First-principles data

[HSE06-D3//r²SCAN+rVV10] CF2 on 1 ML H-capped Ge(111) (one H atop each top Ge), molecular adsorption, coverage 0.80 nm⁻² (remark: not checked against measurements; at best metastable, as a reacted form is lower in r2SCAN+rVV10): adsorption energy E_ads (negative = exothermic) = -0.08 eV
[harmonic transition-state theory on r²SCAN+rVV10//rev-vdW-DF2] Si3H8* dissociation to SiH3SiH2* and SiH3* on the Si-terminated NbSi2(10-12) surface at a precoverage of 5.2 I nm⁻², slab area 1.53 × 10⁻¹⁴ cm² per cell (remark: the same calculation in rev-vdW-DF2 missed its lab check on clean surfaces' barriers; the layer rearranges into a higher form than its reference, and a lower one may exist; an adsorbed state may be short-lived; DFT didn't follow the whole path): log10 of the reverse rate constant in s⁻¹ at 300 °C, per site at unit coverages = -3.4
[optB88-vdW//rev-vdW-DF2] Al(CH3CH(CH2)CH3)3F* → Al(CH3CH(CH2)CH3)2F* + CH3CH(CH2)CH3* on the Al/Ru-terminated RuAl(110) surface (remark: this method puts whole depositions too far uphill): reaction energy at infinite separation of the adsorbed species = -0.83 eV
[DD-PBE0 on HSE06 geometries] anatase titania (space group I4_1/amd), nickel-on-titanium substitution (NiTi), charge -1, spin 1/2, about D2d symmetry, nucleus: Ni with 6 O at 1.85 to 1.99 Å, part of the defect and with the most spin (remark: not checked against measurements): eQV_zz/h for ⁶¹Ni = 32.4 MHz
[rev-vdW-DF2] phosphorus diffusion from below toward the Rh(100) surface, phosphorus at 1.7 atoms/nm², subsurface-to-surface, from the lowest-energy site 2.15–4.3 Å deep to the lowest-energy surface site (remark: not checked against measurements; a host atom moved far off its site; the saddle leads to a state with a displaced host atom): ZPE-uncorrected overall barrier = 0.52 eV, zero-point energy correction to the barrier = -0.01 eV, rate prefactor ν at 300 °C = 5.2e+12 s⁻¹
[rev-vdW-DF2] CH3CH(CH3)OH(ad) → CH3CH(CH3)O(ad) + H(ad) on EtCp/Mo(110) (EtCp precoverage 2.3 × 10¹⁴ cm⁻²), slab area 1.75 × 10⁻¹⁴ cm² per cell: transition-state O–H bond length for the bond being broken = 1.19 Å, abs(ν_imag) at the TS, rigid slab = 1111 cm⁻¹, q_Bader(ads) at the TS = -0.37 e, ZPE correction to Ea,fwd = -0.19 eV
[HSE06 on r²SCAN geometries] reduced-density amorphous InGaZnO4 (ρ = 4.75 g cm⁻³), O atom (bonded to 2 In and 1 Ga; 3.42 Å from the defect) at an O vacancy (charge +2; the missing O was bonded to 3 In and 1 Ga; nearest metals In at 2.0 Å, In at 2.2 Å, Ga at 2.4 Å, In at 2.8 Å and Zn at 3.6 Å) (remark: such values missed their lab check; a learned potential made the glass; includes a lasting rearrangement of the glass): C_Q (e²qQ/h) of ¹⁷O = 5.27 MHz
[PBEsol on r²SCAN geometries] Mg on Pd's site in amorphous Pd80Si20, mean over sites (remark: not checked against measurements; a learned potential made the glass): substitutional defect formation energy (bulk Mg and bulk Pd reservoirs) = -0.75 eV
[LC-ωPBE-D3(BJ)/SMD//B3LYP-D4] F⁻-induced W–O bond scission in the WO3 model cluster WO2(OH)-OWO2OH in water, explicit solvation by 6 further H2O, 1 mol dm⁻³ etchant, mechanism in which the metal first coordinates the new ligand (remark: this method missed its lab check; the metal has fewer neighbors than in many solids, so may react far more easily than its film; the metal may hold too few waters; ωB97M-V's barriers on metals are below measured ones; forms with a further bridge, which can be much lower, were left out): Δ‡G at 25 °C (greatest increase from the reactants or any preceding local minimum) = 42.4 kJ mol⁻¹, per-bond log10 TST rate (rate in s⁻¹) for 1 M etchant at T = 25 °C = 5.4
[HSE] hafnium zirconate (HfZrO4) (space group Pc), strontium-vacancy pair (SrHf–VO), polar orthorhombic phase, Hf and Zr in alternate (001) planes, charge +1, spin 1/2, on the O site with 2 Hf and 1 Zr at a mean 2.11 Å, about C1 symmetry, nucleus: O with 2 Hf at 2.11 to 2.18 Å, 1 O at 2.20 Å and 1 Zr at 2.21 Å, 2.2 Å from the atom with the most spin (remark: this charge is never the stable one): oxygen-17 hyperfine interaction tensor eigenvalue closest to zero = 13.7 MHz, principal component of A(¹⁷O) with the second-largest magnitude = 14.4 MHz, ¹⁷O HFC principal value Aii (greatest in magnitude) = -218 MHz, core-polarization contribution to the ¹⁷O isotropic hyperfine coupling constant = 66.3 MHz
[PBE0-D4//rev-vdW-DF2] solid Ca(C14H23)2(thf) (C14H23 has SMILES CC(C)c1cc(C(C)C)c(C(C)C)[cH-]1), C2/c molecular solid, 2 f.u. in each primitive cell, hypothetical packing borrowed from the analogous strontium compound (remark: the same calculation in rev-vdW-DF2 missed its lab check on differences between like compounds): heat of sublimation at 298 K = 140.4 kJ mol⁻¹
[r²SCAN] substitutional P on the Sc site at the Al3Sc(111)/Ti(0001) coincidence interface, substituted for Sc at a distance of 0.6 Å from the interface, solute areal density 1/(0.87 nm²), lattice-matched with 1:4 surface cells at a relative rotation of 0°, Ti lattice strained -1.6% and -1.6% (remark: not checked against measurements; an idealized interface, with no sites tried inside the Ti): segregation energy from substitutional solution in the Al3Sc bulk (negative when the solute is bound) = -2.11 eV
[r²SCAN+rVV10] α-cristobalite SiO2(101) with 4.9 single silanols per nm², band of the rock of CH3 bonded to C (mixed with the Si-O stretch of O bonded to Al and Si; the 2nd highest in wavenumber of 5 such; 3 modes per cell) at the reacting site after the step O-SiMe3* + [AlMe2(OiPr)]2 → O-Al2Me3(OiPr)2* + SiMe4 (earlier: SiMe3(NMe2) binds at O-H and loses NMe2 as HNMe2), 1.6 nm² cell (remark: such values missed their lab check in r2SCAN+rVV10; the product may have lower forms): harmonic band position averaged over modes with intensities as weights = 1132 cm⁻¹
[HSE] tetragonal lead titanium oxide, rhenium-on-titanium substitution (ReTi): nearest-neighbour Re–O distance, charge state 0 = 1.92 Å, rhenium displacement from the lattice site in the 0 charge state = 0.30 Å
[r²SCAN+rVV10//rev-vdW-DF2] CH3CH(CH3)OH* → CH3C(CH3)OH* + H* on ethylbenzene-precovered Ru(0001) (1.3 molecules/nm²), 1.59 nm² cell, PhEt: ethylbenzene (remark: the same calculation in rev-vdW-DF2 missed its lab check on clean surfaces' barriers; the clean surface's cell may differ in width): transition-state energy relative to that on the clean surface, both referenced to the gas phase = 0.11 eV
[r²SCAN] Cu2Al3 (space group P-3m1), free-standing 0.78 nm thick (10-10) film, 7 atomic layers, both faces Al-terminated, 300 K, current along [0001] (remark: not checked against measurements): G_ball/W (ΔEF = -0.2 eV) = 4.95 G₀/nm, G_ball/W (ΔEF = -0.1 eV) = 4.98 G₀/nm, G_ball/W (ΔEF = +0.1 eV) = 4.97 G₀/nm, G_ball/W (ΔEF = +0.2 eV) = 4.74 G₀/nm
[r²SCAN ΔSCF on r²SCAN+rVV10 geometries] bare m-HfO2(-111) surface, C atom (bonded to 3 H and N; C-N 1.46 Å) of intact adsorbed Zr(NMe2)4, adsorbed at a surface density of 0.76 × 10¹⁴ per cm² (remark: its lab check passed, but had no case like this): C 1s binding energy (referenced to the vacuum level of the adsorbate-free surface, calibrated to one measured line) = 290.86 eV
[PBE0-D3(BJ)/SMD//B3LYP-D4] ClO⁻-mediated Ge–Ge bond oxidation of the Ge model cluster Ge(GeH3)2(OH)–GeH3 in water, 3 extra explicit waters, c(etchant) = 1 mol/L, oxidation in one step (remark: this method missed its lab check): Gibbs free energy of the reactant complex relative to the separated reactants at 25 °C = 19.3 kJ mol⁻¹, Gibbs energy of the transition state relative to the separated reactants (2 Ge-O bonds form, Ge-Ge breaks and O-Cl breaks, 25 °C) = 81.4 kJ/mol, Gibbs free energy change from the separated reactants to the product complex at 25 °C = -313.4 kJ mol⁻¹
[binary-encounter-Bethe (BEB) theory on G0W0 levels//ωB97X-D3(BJ)] gaseous Cr(CO)4(SMe2), name: tetracarbonyl(dimethyl sulfide)chromium (remark: not checked against measurements): maximum total electron ionization cross section σ_max = 27.0 Å², incident electron energy at maximum ionization cross section = 84 eV
[HSE06 on r²SCAN geometries] Ga2O3 in the amorphous phase, O atom (bonded to 3 Ga; 3.62 Å from the defect) at an O vacancy (charge +2; the missing O was bonded to 3 Ga; nearest metals Ga at 1.4 Å, Ga at 2.0 Å, Ga at 2.3 Å, Ga at 2.7 Å and Ga at 3.3 Å) (remark: such values missed their lab check; a learned potential made the glass): C_Q (e²qQ/h) of ¹⁷O = 4.58 MHz
[r²SCAN+rVV10] ZrO2:(Al,H) in the polar Pca2₁ phase, 6.25% cation-site Al and 3.12% anion-site H, mechanically free, single Zr30Al2O62H2 SQS, monodomain, long axis as 1, polarization as 3, sign of P taken from the fluorite reference: clamped-ion e33 = 0.61 C/m2, internal-strain term of e33 = -2.59 C/m2, elastic stiffness coefficient C33, clamped-ion contribution = 417 GPa
[rev-vdW-DF2//r²SCAN+rVV10] fivefold-coordinated site on the α-AlF3 (01-12) surface, reaction Al(tfac)2* + F* + Htfac(g) → Al(tfac)3* + HF(g) (tfac = trifluoroacetylacetonate) at a top Al atom (originally bonded to 5 F), periodic surface cell, 1.92 nm² in area (remark: not checked against measurements; a state may be metastable; crowded by its periodic images): reaction energy of the ligand uptake step = 1.25 eV
[optB88-vdW on rev-vdW-DF2 geometries] bare (111)-oriented gold surface, ordered monolayer of the amine C6H7N (R-NH2 → RNH2*, R = phenyl), coverage 3.92 molecules nm⁻², 2 per surface cell (remark: not checked against measurements; noisy by about 0.05 eV; without the herringbone reconstruction): substrate workfunction (WF) before SAM deposition = 5.50 eV
[r²SCAN with semicore states] amorphous ternary oxide containing indium and zinc in a mole ratio of 2 to 1, O atom (bonded to 2 In and 2 Zn at 1.94 to 2.22 Å), defect-free quenched configuration #7 (remark: such values missed their lab check; a learned potential made the glass): C_Q (e²qQ/h) of ¹⁷O = 1.96 MHz